Computed values

compound & space group & case & functional & remark & result \\
\hline
a shorted capacitor of polar (Pca21) HfO2 (001) between Ta(110) electrodes & - & 8 cation planes thick, bcc Ta strained to fit the film, abrupt single-domain model, polarization counted from cubic fluorite & TASK on r2SCAN+rVV10 geometries & the same calculation in r2SCAN+rVV10 missed its lab check; includes any change in the interface's bonding & Δφ$_{Bn}$ on switching P from pointing toward the electrode to pointing away from it -0.51 eV \\
HfO$_{2}$:Sr (Pca2₁, 3.12% cation-site substitution, 1.56% of O sites vacant for charge balance) & - & film orientation (111), biaxial strain -1%, alloy model: one Hf$_{31}$SrO$_{63}$ SQS, domain state: single, tensor axes: 1 = long axis, 3 = P direction from the fluorite reference & DFT-LDA & not checked against measurements & elastic stiffness constant C$_{11}$ 429 GPa; elastic stiffness constant C$_{22}$ 396 GPa; elastic stiffness constant C$_{33}$ 382 GPa; elastic stiffness constant C$_{23}$ 135 GPa; elastic stiffness constant C$_{13}$ 141 GPa; elastic stiffness constant C$_{12}$ 176 GPa \\
Ga$_{2}$O$_{3}$ with an amorphous structure & - & O atom (bonded to 3 Ga; 2.47 Å from the defect) at an O vacancy (charge 0; the missing O was bonded to 3 Ga; nearest metals Ga at 1.6 Å, Ga at 1.6 Å, Ga at 3.0 Å, Ga at 3.1 Å and Ga at 3.8 Å) & LAK on r2SCAN geometries & such values missed their lab check; a learned potential made the glass; the sign means little, as η is near 1 & ¹⁷O quadrupole coupling constant (C_Q) -4.90 MHz \\
h-BN & P63/mmc & O on N's site next to a vacancy of B, at the measured lattice, charge -2, atom: O with 2 B at 1.37 Å, part of the defect & HSE06 ΔSCF on r2SCAN geometries & such values missed their lab check & ΔE$_{B}$(O 1s) relative to O_N (q = +1) -5.49 eV \\
amorphous Si$_{3}$N$_{4}$ with 4.3×10¹⁴ cm⁻² NH$_{2}$ and 4.3×10¹⁴ cm⁻² NH & - & reaction [C5H7O2]* + Hf(MeCp)2Me2 → Me* + [C5H7O2]Hf(MeCp)2Me (Hf(MeCp)2Me2 = dimethylbis(methylcyclopentadienyl)hafnium) at a full inhibitor layer of acetylacetone (enol) (bound by Hacac + NH2* → C5H7O2* + NH3; 3.4 per nm²), less one molecule per cell,, surface cell area 1.16 nm², p = 10 Pa & transition-state theory on optB88-vdW//r2SCAN+rVV10 & not checked against measurements; from a constrained structure, not a true saddle; its edge-sharing tetrahedra may be unusually reactive; one patch of a glass that a learned potential made; the slab has a lower form; with estimated vibrations & lg(k/s⁻¹) for the reaction starting from the adsorbed state, 250 °C -28.0 \\
gas-phase reaction AlMe2Cl(OMe2) → AlMe2Cl + Me2O & - & - & ωB97M(2)//PBE0-D3(BJ) & this method missed its lab check & bond dissociation energy at 298 K (as an enthalpy) 100.6 kJ mol⁻¹ \\
amorphous InGaZnO_x (In/Ga/Zn molar ratio 5/1/3) & - & In atom (with a share of the trapped electrons; neighbours O at 2.10, 2.17, 2.18, 2.41 and 2.41 Å; nearest metal In at 3.04 Å; 2.58 Å from the defect) at an O vacancy holding one H (charge -1; as H on metal; the missing O was bonded to 3 In and 1 Zn; nearest metals In at 1.7 Å, Zn at 2.1 Å, In at 2.5 Å, In at 2.6 Å and In at 3.4 Å) & r2SCAN ΔSCF & not checked against measurements; a learned potential made the glass; it may ionize in a larger cell; metals trap two of the electrons, and in HSE06 such forms are almost never as stable as charge +1; without the cell's charged background, about 0.2 eV higher per unit of positive charge & ΔBE(In 3d) relative to the In mean in the defect-free film -0.66 eV \\
reduced-density amorphous InGaZnO$_{4}$ (ρ = 5.24 g cm⁻³) & - & O atom (bonded to 2 Ga and 1 Zn; 3.89 Å from the defect) at interstitial H (charge +1; as a hydroxyl; nearest metals In at 2.8 Å, Zn at 2.9 Å, In at 3.0 Å, Zn at 3.0 Å and In at 3.1 Å) & LAK on r2SCAN geometries & such values missed their lab check; a learned potential made the glass; includes a lasting rearrangement of the glass & ¹⁷O quadrupole coupling constant (C_Q) -5.60 MHz \\
AlN, layered hexagonal, buckling suppressed by constraint, cation-site dopants Zn (8.33%) and Ta (4.17%) & - & cell and ions relaxed to zero stress, single Al$_{42}$Zn$_{4}$Ta$_{2}$N$_{48}$ SQS cell & r2SCAN+rVV10 & - & cell volume per cation 19.99 Å3; c-to-a ratio 1.268 \\
4H-silicon carbide & - & Na-for-C substitution ($\mathrm{Na_{C}}$), 4H structure, Na relaxed to an interstitial-like position next to the vacant hexagonal carbon site, defect charge +3, excluding scattering by free carriers, mean over crystal directions & r2SCAN + T-matrix and Boltzmann transport & this method missed its lab check on dopants that give free carriers; the defect's scattering is probably a little low & lattice heat conductivity for 1 × 10¹⁷ defects per cubic centimetre at 300 K 425 W/mK; k$_{L}$ (300 K, defect conc. 1e18 cm⁻³) 399 W/mK; phononic thermal conductivity at 300 K with 1 × 10¹⁹ defects per cubic centimetre 300 W/mK; lattice thermal conductivity at 300 K for a defect concentration of 1 × 10²⁰ cm⁻³ 137 W/mK \\
Si$_{0.5}$Ge$_{0.5}$(100)-(2×1) with one H per dimer atom, at an adsorbed HF amount of 2.4 nm⁻² & - & simulation cell with a 1.23 nm² cross-section parallel to the surface & HSE06//r2SCAN+rVV10 & a rebuilt layer, which a real surface needn't reach; one random arrangement of the alloy; r2SCAN+rVV10 missed its lab check on level shifts & vacuum level shift relative to the unmodified surface, referenced to the electrostatic potential deep in the slab 0.45 eV \\
WOI$_{2}$* on Si-terminated t-WSi$_{2}$(112) & - & - & r2SCAN+rVV10//rev-vdW-DF2 & the same calculation in rev-vdW-DF2 missed its lab check on binding energies; the surface itself rearranges; some starts fell apart, so it may be short-lived & free energy of adsorption with harmonic vibrational contributions at 200 °C and 10 Pa -3.30 eV; free energy of adsorption with harmonic vibrational contributions at 300 °C and 10 Pa -2.98 eV; free energy of adsorption with harmonic vibrational contributions at 400 °C and 10 Pa -2.67 eV \\